Fe4Co8AlSi3 in R-3m, no. 166 / DFT (r2SCAN) / silicon 3p occupation number per atom: 3.3 / mean energy of the filled silicon 3p states measured from the Fermi level: -5.08 eV
LaIn2Bi3 in Cmmm, no. 65 / r2SCAN+rVV10 / indium 5p occupation number per atom: 1.5 / bismuth 6s occupation number per atom: 1.8 / mean energy of the filled bismuth 6s states measured from the Fermi level: -10.80 eV / bismuth 6p occupation number per atom: 3.1 / mean energy of the filled bismuth 6p states measured from the Fermi level: -2.54 eV
Ag3OF in C2/m, no. 12 / DFT (r2SCAN) / silver 4d occupation number per atom: 9.8 / mean energy of the filled silver 4d states measured from the Fermi level: -3.09 eV / oxygen 2p occupation number per atom: 5.0 / mean energy of the filled oxygen 2p states measured from the Fermi level: -3.38 eV / fluorine 2p occupation number per atom: 5.7 / mean energy of the filled fluorine 2p states measured from the Fermi level: -4.61 eV
KVPS5 in C2/m, no. 12 / r2SCAN+rVV10 / potassium 3p occupation number per atom: 6.0 / centre of gravity of the occupied K 3p states with respect to the top of the valence band: -13.54 eV / vanadium 3d occupation number per atom: 3.7 / centre of gravity of the occupied V 3d states with respect to the top of the valence band: -2.70 eV / phosphorus 3p occupation number per atom: 2.8 / sulfur 3p occupation number per atom: 4.6
olivine-type lithium zinc iodide / r2SCAN+rVV10 / zinc 3d occupation number per atom: 10 / centre of gravity of the occupied Zn 3d states with respect to the top of the valence band: -6.10 eV / iodine 5p occupation number per atom: 5.6 / centre of gravity of the occupied I 5p states with respect to the top of the valence band: -1.43 eV
HfPtGa in P-62c / DFT (r2SCAN) / gallium 4p occupation number per atom: 2.4 / mean energy of the filled gallium 4p states measured from the Fermi level: -3.46 eV
Ca2Ni3Ga4 in Fmmm, no. 69 / DFT (r2SCAN) / nickel 3d occupation number per atom: 8.9 / mean energy of the filled nickel 3d states measured from the Fermi level: -1.92 eV / gallium 4s occupation number per atom: 1.4 / mean energy of the filled gallium 4s states measured from the Fermi level: -6.26 eV / gallium 4p occupation number per atom: 2.4 / mean energy of the filled gallium 4p states measured from the Fermi level: -2.99 eV
CeZn2Al2 in I4/mmm / DFT (r2SCAN) / cerium 5d occupation number per atom: 2.6 / mean energy of the filled cerium 5d states measured from the Fermi level: -2.04 eV / cerium 4f occupation number per atom: 1.1 / mean energy of the filled cerium 4f states measured from the Fermi level: -0.36 eV / zinc 3d occupation number per atom: 9.9 / mean energy of the filled zinc 3d states measured from the Fermi level: -7.57 eV
Nb5Al3B in P6_3/mcm, no. 193 / DFT (r2SCAN) / niobium 4d occupation number per atom: 4.2 / mean energy of the filled niobium 4d states measured from the Fermi level: -2.14 eV / aluminum 3p occupation number per atom: 2.2 / mean energy of the filled aluminum 3p states measured from the Fermi level: -2.36 eV / boron 2p occupation number per atom: 2.3 / mean energy of the filled boron 2p states measured from the Fermi level: -3.15 eV
YMg3Al8 in P3m1, no. 156 / DFT (r2SCAN) / yttrium 4d occupation number per atom: 2.5 / mean energy of the filled yttrium 4d states measured from the Fermi level: -2.12 eV / aluminum 3p occupation number per atom: 2.5 / mean energy of the filled aluminum 3p states measured from the Fermi level: -3.70 eV
BaAg3Sn in I4mm / DFT (r2SCAN) / barium 5p occupation number per atom: 6.0 / mean energy of the filled barium 5p states measured from the Fermi level: -13.90 eV / silver 4d occupation number per atom: 9.9 / mean energy of the filled silver 4d states measured from the Fermi level: -4.80 eV / tin 5s occupation number per atom: 1.6 / mean energy of the filled tin 5s states measured from the Fermi level: -7.37 eV
Mn2FeSe4 in C2/m, no. 12 / DFT (r2SCAN) / manganese 3d occupation number per atom: 5.3 / mean energy of the filled manganese 3d states measured from the Fermi level: -3.37 eV / iron 3d occupation number per atom: 6.3 / mean energy of the filled iron 3d states measured from the Fermi level: -3.93 eV / selenium 4p occupation number per atom: 4.8 / mean energy of the filled selenium 4p states measured from the Fermi level: -3.34 eV
YScSbSe in R3m / r2SCAN+rVV10 / antimony 5p occupation number per atom: 3.9 / mean energy of the filled antimony 5p states measured from the Fermi level: -2.42 eV / selenium 4p occupation number per atom: 4.7 / mean energy of the filled selenium 4p states measured from the Fermi level: -4.77 eV
BaZn2In in R3m, no. 160 / DFT (r2SCAN) / indium 5p occupation number per atom: 3.2 / mean energy of the filled indium 5p states measured from the Fermi level: -2.02 eV
CaNi4Ga6 in P-6m2, no. 187 / DFT (r2SCAN) / nickel 3d occupation number per atom: 8.9 / mean energy of the filled nickel 3d states measured from the Fermi level: -2.03 eV / gallium 4s occupation number per atom: 1.2 / mean energy of the filled gallium 4s states measured from the Fermi level: -6.59 eV / gallium 4p occupation number per atom: 2.3 / mean energy of the filled gallium 4p states measured from the Fermi level: -3.90 eV
Eu4Bi2O in I4/mmm, no. 139 / r2SCAN+rVV10 / europium 5d occupation number per atom: 1.3 / mean energy of the filled europium 5d states measured from the Fermi level: -3.14 eV / europium 4f occupation number per atom: 6.9 / mean energy of the filled europium 4f states measured from the Fermi level: -0.47 eV / bismuth 6s occupation number per atom: 1.5 / mean energy of the filled bismuth 6s states measured from the Fermi level: -10.87 eV